Calculated properties

At the r2SCAN level, melt-quenched amorphous Si21Se79 (remark: a learned potential made the glass) shows a total dielectric constant (electronic + ionic) of 6.385.

According to r2SCAN+rVV10, amorphous Si59P25Al16 oxide (remark: a learned potential made the glass; this method failed its lab check; its conductivities tend to be low) has an Allen-Feldman thermal conductivity at 300 K of 0.835 W/mK and a thermal diffusivity coefficient at 300 K of 0.492 mm²/s.

According to r2SCAN+rVV10, melt-quenched amorphous 80SnO2-12SiO2-8ZnO (mol%) (remark: a learned potential made the glass; this method failed its lab check; its conductivities tend to be low) has an Allen-Feldman thermal conductivity at 300 K of 0.738 W/mK and a thermal diffusivity coefficient at 300 K of 0.307 mm²/s.

At the r2SCAN with HSE06's shift level, melt-quenched amorphous 77Ta2O5-23TeO2 (mol%) (remark: a learned potential made the glass) shows a computed Tauc band gap of 4.352 eV and a refractive index at 633 nm of 2.086.

At the r2SCAN+rVV10 level, melt-quenched amorphous 62.1SiO2-22.1B2O3-15.9Al2O3 (mol%) (remark: a learned potential made the glass; the cells have voids) shows an ε∞ of 2.20 and a static dielectric constant (electronic + ionic) of 4.22.

According to r2SCAN+rVV10, melt-quenched amorphous Sb40Se55S5 (remark: a learned potential made the glass) has a harmonic heat capacity at 500 K of 0.263 J g⁻¹ K⁻¹ and a harmonic heat capacity at 600 K of 0.264 J g⁻¹ K⁻¹.

According to r2SCAN with HSE06's shift, melt-quenched amorphous 64SiO2-36MgO (mol%) (remark: a learned potential made the glass) has a computed Tauc band gap of 6.265 eV and a refractive index at 633 nm of 1.560.

According to r2SCAN+rVV10, melt-quenched amorphous Si0.61Al0.27B0.12O1.451N0.236 (remark: a learned potential made the glass) has an average Al Born effective charge Z* of 2.68 e, an average B Born effective charge Z* of 2.10 e, an average N Born effective charge Z* of -1.95 e, an average O Born effective charge Z* of -1.69 e and an average Si Born effective charge Z* of 3.18 e.

According to r2SCAN+rVV10, melt-quenched amorphous 75SiO2-15La2O3-10B2O3 (mol%) (remark: a learned potential made the glass) has an ε∞ of 2.69 and a static dielectric constant (electronic + ionic) of 8.25.

At the r2SCAN+rVV10 level, melt-quenched amorphous Si38C53H9 (2.538 g/cm3) (remark: a learned potential made the glass) shows a minimum thermal conductivity at 300 K (Cahill-Pohl model) of 1.6 W/mK, a Cahill-Pohl minimum thermal conductivity at high temperature of 2.5 W/mK, a longitudinal elastic wave speed of 10.1 km/s and a S-wave velocity of 6.27 km/s.

According to r2SCAN+rVV10, melt-quenched amorphous 21.2In2O3-35.2MgO-27.9SnO2-15.8HfO2 (mol%) (remark: a learned potential made the glass; this method failed its lab check; its conductivities tend to be low) has a thermal conductivity at 600 K from Allen-Feldman theory of 0.954 W/mK.

According to r2SCAN+rVV10, melt-quenched amorphous 66.7SiO2-19.3K2O-14P2O5 (mol%) (remark: a learned potential made the glass) has a minimum thermal conductivity at 300 K (Cahill-Pohl model) of 0.77 W/mK, a Cahill-Pohl minimum thermal conductivity at high temperature of 0.82 W/mK, a longitudinal elastic wave speed of 4.23 km/s and a S-wave velocity of 2.48 km/s.